First-principles data

crystal & space group & case & method & remark & result \\
\hline
first intermediate in the aqueous cleavage of the Si-O bond of Si(OH)2F-OSi(OH)3 (a cluster model of SiO2) by water & - & 2 further explicit waters, in pure water, associative path; at this point: adduct & ωB97M-V/SMD//B3LYP-D4 & - & Wiberg bond order (WBO) of the silicon–oxygen bond to the leaving group 0.68; IAO partial charge of the central Si 1.94 e; leaving-oxygen IAO charge -1.03 e \\
amorphous multicomponent oxide with In, Ga and Zn cations in a mole ratio of 10:1:1 & - & O atom (bonded to 4 In; 2.99 Å from the defect) at an O vacancy holding one H (charge +1; as H on metal; the missing O was bonded to 4 In; nearest metals In at 2.1 Å, In at 2.1 Å, In at 2.5 Å, In at 2.9 Å and Zn at 3.7 Å) & r2SCAN meta-GGA & not checked against measurements; a learned potential made the glass; without the cell's charged background, about 0.2 eV higher per unit of positive charge; with the core hole its sign may differ & O 1s binding energy shift without final-state effects, relative to the O average in the defect-free film 0.26 eV; change in the atom's initial-state O 1s binding energy on introducing the defect 0.21 eV \\
ZrSiO4 & I41/amd & S on O's site, with the pure elements as reservoirs & HSE06 hybrid DFT & not checked against measurements & defect formation enthalpy with the Fermi energy at midgap 5.34 eV; energetically most favorable charge state, Fermi level halfway between VBM and CBM 0.00 e; formation energy in the +4 charge state with the Fermi level at the valence band maximum -1.14 eV; formation energy in the +2 charge state with the Fermi level at the valence band maximum 1.78 eV; formation energy in the 0 charge state with the Fermi level at the valence band maximum 5.34 eV \\
zincblende SiC & - & P_{Si}-V_{Si} associate, polytype 3C, defect charge -1, total spin 1, point group close to Cs & HSE06 hybrid DFT & such values missed their lab check; not corrected for spin contamination; values under 150 MHz may be the supercell's & spin-spin contribution to the zero-field splitting D 1945 MHz; absolute value of the rhombic ZFS parameter E (spin-spin part) 60 MHz \\
elementary step Si(CH3)2(N(C(CH3)(NCH3))(CH3))* → Si(CH3)(N(C(CH3)(NCH3))(CH3))* + CH3* on a Co(0001) slab & - & - & harmonic transition-state theory on r²SCAN+rVV10//rev-vdW-DF2 & the same calculation in rev-vdW-DF2 missed its lab check on barriers & lg(k_fwd/s⁻¹) at 200 °C 5.4; lg(k_fwd/s⁻¹) at 300 °C 6.6; lg(k_fwd/s⁻¹) at 400 °C 7.5; log10 of the backward rate constant in site⁻¹ s⁻¹ at 300 °C and unit coverages 6.5 \\
β-Ga2O3 & #12 & Zn_{Ga}-Zn_{Ga} associate, charge -1, spin 1/2, on the Ga site with 4 O at a mean 1.84 Å and the Ga site with 4 O at a mean 1.84 Å, about Cs symmetry, nucleus: O with 3 Ga at 1.85 to 1.99 Å, 2.55 Å from the atom with the most spin & PBEsol on HSE06 geometries & - & ¹⁷O isotropic hyperfine coupling constant -18.8 MHz; axial component of the ¹⁷O hyperfine tensor, (A∥ − A_iso)/2 -22.9 MHz; ¹⁷O quadrupolar coupling constant CQ 3.47 MHz; N↑ − N↓ in the atom's Voronoi cell 0.142 electrons \\
initially clean TiN(100) surface with H added to a coverage of 5.6 × 10¹⁴ cm⁻² & - & recoil ejection of TiH from the surface, outward-normal kick to the whole TiH group incl. shared ligands, 4 Ti-N and 3 H-Ti bonds to the surface, Ti 2.37 Å below the highest atom, 0.71 nm² cell, 0 K, one trajectory, 9.044 eV recoil & r²SCAN molecular dynamics & - & local moment μ(TiH) (within atomic spheres, t = 97.67 fs) 2.27 μB; local moment μ(TiH) (within atomic spheres, t = 127.53 fs) 2.14 μB; local moment μ(TiH) (within atomic spheres, t = 161.4 fs) 2.07 μB \\
aqueous [Hg(CH2N5)2(H2O)2] complex & - & distorted seesaw, singlet, ligand bound by 2 ring N; ligand, in any protonation state: 5-aminotetrazolate & ωB97M-V/SMD//B3LYP-D4 with no outer waters & - & lowest Wiberg bond order from Hg to the ligand's ring N 0.40; highest Wiberg bond order from Hg to the ligand's ring N 0.41 \\
AlSb & F-43m & cleavage on the (111) plane, cut between atomic planes 2.67 Å apart, with Al outermost on one side and Sb on the other & r²SCAN+rVV10 on r²SCAN geometries & not checked against measurements; may depend on the slab's thickness & rigid W_sep (both faces together, unrelaxed) 2.42 J/m2 \\
tetragonal PbTiO3 & - & Mn_{Ti} defect & HSE06 hybrid DFT & this method missed its lab check & highest stable charge q 0.00 e \\
the gas-phase ligand exchange MoH2(EtCp)2 + AlH3 → MoH3(EtCp) + AlH2(EtCp) & - & - & transition-state theory with Eckart tunneling on r²SCAN-D4//ωB97X-D3(BJ) & not checked against measurements; in ωB97M-V at 300 °C it's limited by the products' separation, so only an upper bound; needs a change of spin, so may be far slower & triplet-channel log₁₀[k∞(100 °C)/(cm³ molecule⁻¹ s⁻¹)] -36.0; triplet-channel log₁₀[k∞(200 °C)/(cm³ molecule⁻¹ s⁻¹)] -29.3; triplet-channel log₁₀[k∞(300 °C)/(cm³ molecule⁻¹ s⁻¹)] -25.0; triplet-channel log₁₀[k∞(400 °C)/(cm³ molecule⁻¹ s⁻¹)] -21.9 \\
BPSG with an atomic ratio B:P:Si = 3:2:14 (modeled as Si28B6P4O75) & - & reaction B-O + H2S → B-SH + H-O of one molecule with one B-O bond, at a representative 1.36 Å B–O bond, attacked B coordinated by 3 O, leaving O by 1 B and 1 Si, B–O–Si angle 137° & transition-state theory on r²SCAN+rVV10 & not checked against measurements; the glass is a bond-switching model; the attacked bond doesn't fully break; no tunnelling or back reaction & log₁₀ A (pre-exponential factor A in s⁻¹, with zero-point correction, 900 °C) 13.0 \\
OH⁻-induced Si–Si cleavage of SiH2(SiH3)-SiH3 in water (cluster model for Si) & - & 6 additional explicit water molecules, 1 M etchant, associative mechanism & ωB97M-V/SMD//B3LYP-D4 & this method missed its lab check & electronic energy of the entrance-channel complex relative to the separated-reactant asymptote -18.7 kJ/mol; electronic energy change from the separated reactants to the first transition state (forming the Si-O bond) -12.9 kJ/mol; first-intermediate (adduct) electronic energy relative to the free reactants -26.7 kJ/mol; electronic energy of the second transition state (Si–Si bond breaking) with respect to the isolated reactants -4.3 kJ/mol; relative electronic energy of the second intermediate (bond cleaved, new group at the center, separated reactants set to zero) -20.7 kJ/mol; electronic energy of TS3 (H transfer) relative to the separated reactants -10.8 kJ/mol \\
C & Fd-3m & Al on C's site next to O on C's site, charge -2, spin 1/2, about C1 symmetry, nucleus: C with 4 C at 1.48 to 1.56 Å, 1.48 Å from the atom with the most spin & r²SCAN on HSE06 geometries & - & N↑ − N↓ in the atom's Voronoi cell -0.002 electrons \\
HfSiO4 & I41/amd & Mn on Hf's site, charge +1, spin 2, about Cs symmetry, nucleus: Si with 4 O at 1.57 to 1.66 Å, 3.52 Å from the atom with the most spin & HSE06 hybrid DFT & the ground state is unsure; the isotropic part lacks core polarization & weakest principal silicon-29 hyperfine coupling 6.86 MHz; median-magnitude eigenvalue of A(²⁹Si) 7.41 MHz; ²⁹Si HF tensor principal value Aii (largest in magnitude) 7.79 MHz \\
second transition state in the aqueous cleavage of the Si-Si bond of SiH(OSiH3)(SiH3)-SiH3 (a cluster model of silicon's native oxide) by water (helped by NH3) & - & 3 further explicit waters, etchant at 1 mol/L, associative path; at this point: Si-Si breaks & B3LYP-D4/C-PCM & - & Si–Si distance to the leaving group 2.963 Å; magnitude of the imaginary frequency ν‡ 81 cm⁻¹ \\